Calculated properties

Compound, Case, Functional, Remark, Defect-induced band shift relative to the Fermi level in cation plane 7 [eV], Defect-induced band shift relative to the Fermi level in cation plane 8 [eV]
short-circuited TiN(111)/Hf0.5Zr0.5O2(001)/TiN(111) capacitor with a polar Pca2_1 film and Ti-terminated electrodes, "8 cation planes thick, ordered alloy, rock-salt TiN strained to fit the film, abrupt single-domain model, polarization counted from cubic fluorite, polarized from bottom to top, with one added H atom between cation planes 6 and 7 from the bottom, one per 79 Å², neutral cell, planes counted from the interface that the polarization points away from", r2SCAN+rVV10, not checked against measurements; the film became distorted at an interface, -0.18, -0.02
wurtzite AlN(0001) thin-film capacitor with its top and bottom Al(111) electrodes shorted together, "8 cation planes thick, fcc Al strained to fit the film, abrupt single-domain model, polarized from bottom to top, with one N vacancy in the layer of cation plane 3 from the bottom, one per 58 Å², neutral cell, planes counted from the interface that the polarization points away from", r2SCAN+rVV10, not checked against measurements; an electrode reconstructed, -0.18, -0.04